Simulation summary

compound; theory; remark; effective gate work function φm,eff [eV]
crystalline MoTc on amorphous HfO2 with 7 O/nm² between them; r²SCAN; "a learned potential made the glass; this method failed its lab check"; 4.719
film of Ti3Si on a-ZrO2; r²SCAN; "a learned potential made the glass; this method failed a lab check: effective work function on HfO₂"; 3.758